Task: estimate the GGA-PBEsol result for HfZr2Cu in P4/mmm.
Answer: compression modulus 116 GPa

Q: What does EAM (force field) give for Co2PdPt4 in I4mm?
A: The compression modulus is 249 GPa.

Q: What does HSE give for Mo3Fe in Pm-3n (at the lattice parameters of V3Fe)?
A: The compression modulus is 528 GPa.

Q: What does GGA-PBEsol give for Cu2SiTe3 in Imm2 (at 2 GPa)?
A: The compression modulus is 71 GPa.

Q: What does MACE-MPA-0 (machine-learned potential) give for Cu10AlSn in P-62m?
A: The compression modulus is 125 GPa.

Task: estimate the GGA-PBEsol result for Cr2Ru3Ga in P4/mmm.
Answer: compression modulus 246 GPa

Q: What does rigid-ion Morse (force field) give for Mg2ZrSnO6 in R3?
A: The compression modulus is 184 GPa.

Q: What does MACE-MPA-0 (machine-learned potential) give for Pt2NiCoAl6 in P3m1?
A: The compression modulus is 153 GPa.